Computed values

[r2SCAN+rVV10] Ni₂Cl₃Br in C2/m, #12, 2D form, 2L: net magnetic moment μ = 0.67 μ_B/atom
[WC] bcc Fe(111) slab, 9.0 Å thin film: net magnetic moment μ = 2.44 μ_B/atom
[PBE] Heusler Co₂MnSi(110) slab, 3.9 Å thin film: net magnetic moment μ = 1.10 μ_B/atom
[PBEsol] MnCoAl2, (110) film, about 8 Å thick, with Sn for the outermost Al: net magnetic moment μ = 0.56 μ_B/atom
[PBEsol] clinopyroxene CaCoSi₂O₆: net magnetic moment μ = 0.30 μ_B/atom
[PBE] MnNi₂Si, film with its surfaces parallel to the (110) planes, ~8 Å thick, outermost Mn replaced by Be: net magnetic moment μ = 0.49 μ_B/atom
[LDA] HfVTe4 in P2/m: net magnetic moment μ = 0.21 μ_B/atom
[PBEsol] Pr(0001) slab in P6₃/mmc, #194, 5.6 Å thin film: net magnetic moment μ = 2.56 μ_B/atom
[PBEsol] oP10-FeB₄(010) slab, 7.9 Å thin film: net magnetic moment μ = 0.06 μ_B/atom
[PBEsol] NiFe in P4/mmm, #123: net magnetic moment μ = 1.46 μ_B/atom [experiment: Fe0.5Ni0.5 (alloy, Fm-3m): saturation moment per atom 1.56 μB (single crystal, 300 K, disordered, volume magnetization)]
[PBE] LiVF4 in I41/a: net magnetic moment μ = 0.33 μ_B/atom
[PBEsol] B35 FeGe(101̄0) slab, 15.6 Å thin film: net magnetic moment μ = 0.71 μ_B/atom